{"compound": "4H-SiC (P63mc) with Sb on 1.56% of the C sites (7.6×10²⁰ cm⁻³)", "system": "periodic array of neutral dopants, site beside 4 Si (hexagonal), at the undoped r2SCAN lattice, site symmetry 3m, no spin-orbit coupling", "method": "LAK on r2SCAN geometries", "remark": "not checked against measurements; another form is close in energy, and other methods may prefer it; the valence band edge is ill-defined", "calculated mean energy of the Sb p level in the gap (above the valence band edge) [eV]": 0.040, "calculated bottom of the Sb p level in the gap (above the valence band edge) [eV]": -0.26, "calculated top of the Sb p level in the gap (above the valence band edge) [eV]": 0.36, "occupied fraction of the Sb p-like level inside the energy gap [%]": 100, "share on Sb of the Sb p level in the gap [%]": 29}